First-principles data

compound  case  theory  remark  shortest adsorbate-surface H(ads)···F(surf) contact (non-bonded) [Å]
acetylacetone (enol) adsorbed on Si(111), with one F on each top Si atom  coverage 0.87 per nm², intact  r²SCAN+rVV10  an idealized termination  2.27